Computed values

HI/Si(100)-(2×1)-Cl (one Cl bonded to each dimer atom), adsorbed without dissociation, 0.85/nm² | r2SCAN+rVV10 (remark: not checked against measurements) | adsorption energy, defined as E(adsorbate/surface) − E(surface) − E(free adsorbate) -0.18 eV
Al(C2H5)2(hfac) adsorbed on Al-terminated θ-CuAl2(001), hfac: hexafluoroacetylacetonate | RPBE//rev-vdW-DF2 (remark: the same calculation in rev-vdW-DF2 missed its lab check) | energy of adsorption (negative = exothermic) -0.54 eV | E_form (ref. Al(s), CH4(g), H2O(g), HF(g), H2(g)) 12.44 eV
Ti(OiPr)4 adsorbed on bare rutile SnO2(110), adsorbed without dissociation, 0.58/nm² | ωB97M-V//r2SCAN+rVV10 (remark: not checked against measurements; depends on the slab's thickness) | adsorption energy, defined as E(adsorbate/surface) − E(surface) − E(free adsorbate) -3.65 eV
pyrrole adsorbed on dried amorphous SiO2, with strained, exposed Si and 1.4 free OH per nm², adsorbed without dissociation, 0.69/nm² | ωB97M-V//r2SCAN+rVV10 (remark: the same calculation in r2SCAN+rVV10 missed its lab check; one small patch, and a learned potential made the glass; the surface is metastable, as it has a lower form) | adsorption energy, defined as E(adsorbate/surface) − E(surface) − E(free adsorbate) -0.84 eV
benzotriazole adsorbed on Mo(110), with half a layer of O in threefold hollows (2×1), adsorbed without dissociation, 0.89/nm² | r2SCAN+rVV10 (remark: not checked against measurements) | adsorption energy, defined as E(adsorbate/surface) − E(surface) − E(free adsorbate) -2.20 eV
HNEtMe adsorbed on bare Rh(111), adsorbed without dissociation, 1.01/nm² | r2SCAN+rVV10 (remark: this method missed its lab check) | adsorption energy, defined as E(adsorbate/surface) − E(surface) − E(free adsorbate) -1.65 eV
HfI4 adsorbed on bare α-Al2O3(0001), coverage 0.73 per nm², intact | ωB97M-V//r2SCAN+rVV10 (remark: not checked against measurements; at best metastable, as a reacted form is lower in r2SCAN+rVV10) | adsorption energy, defined as E(adsorbate/surface) − E(surface) − E(free adsorbate) -4.36 eV
H2O adsorbed on GaAs(100)-(2×2), ending in As-S pairs, adsorbed without dissociation, 0.78/nm² | rev-vdW-DF2//r2SCAN+rVV10 (remark: not checked against measurements) | adsorption energy, defined as E(adsorbate/surface) − E(surface) − E(free adsorbate) -0.39 eV